Compound, Symmetry, Theory, Remark, Total magnetic moment per atom [Bohr magnetons per atom], lab value
GdNi2O4, Fd-3m, r2SCAN+U, -, 1.43, -
Ni3Se4O10Cl2, C2/m, r2SCAN+U, -, 0.11, -
Sc5Ge2Te2, Cmce, r2SCAN+rVV10, the magnetic order is undecided, 0.22, -
ScAl3N4, Amm2, HSE06 hybrid DFT, -, 0.00, -
ilmenite-type NiMnO3, R-3, r2SCAN+U, -, 0.20, "saturation moment per atom = 0.14 μB (ilmenite, approximate, per formula unit)"
Mg2NbN3, C2/c, r2SCAN meta-GGA, -, 0.00, -
Mg2InPN4, Pmn21, r2SCAN meta-GGA, -, 0.00, -
BaGa2As2, P2/m, r2SCANh, -, 0.00, -